Calculated properties

tetragonal Sc2MgTi in P4/mmm; DFT (r2SCAN); relative change in magnetic moment per unit volumetric strain, (dM/M)/(dV/V): 1.31; hydrostatic bulk modulus: 57.6 GPa
K4Er3InO8 in R-3m; r2SCAN shifted to the HSE06 gap; real part of the refractive index at 589 nm with the electric field perpendicular to c: 1.87; refractive index for 589 nm light polarised parallel to the c-axis: 1.80
orthorhombic Sc2V3Ge4 in Pnma; DFT (r2SCAN); mean net atomic charge of Sc from Bader analysis: 1.50 e; mean net atomic charge of V from Bader analysis: 0.84 e; mean net atomic charge of Ge from Bader analysis: -1.38 e
K2MgSi3O8 in P1; r2SCAN shifted to the HSE06 gap; direct optical absorption onset E_onset at 1 μm⁻¹: 6.88 eV; computed onset energy in excess of the band gap Eg: 0.65 eV; direct optical absorption onset E_onset at 10 μm⁻¹: 8.12 eV; direct optical absorption coefficient α at λ = 589 nm: 0.00 per μm; ideal solar cell efficiency for a 0.5 μm thick absorber with direct absorption only: 0.0 %
monoclinic Mn2TiF8 in C2/m; r2SCAN+U; Ti–F nearest-neighbor distance: 1.85 angstrom; Mn–F nearest-neighbor distance: 2.09 angstrom
TaON in I41md; DFT (r2SCAN); effective mass of electrons: 0.41 mₑ
triclinic trifluorophenylboronic acid in P-1; r2SCAN+rVV10; ΔE_hull: 377 meV per atom; E_coh per atom: 5.22 eV/atom; ρ: 1.83 g/cm³
monoclinic BaYAgTe2Se in C2/m; r2SCAN+rVV10; elastic constant C44: 23.4 GPa; elastic constant C55: 16.8 GPa; elastic constant C66: 31.0 GPa; elastic constant C15: 1.2 GPa; elastic constant C25: -0.6 GPa; elastic constant C35: 5.9 GPa